Simulation summary

DFT-HSE06 run on Ca4Ag4Bi3Sb in Pm finished: energy of mixing from CaAgSb and CaAgBi in the Pnma structure = 1.477 meV/atom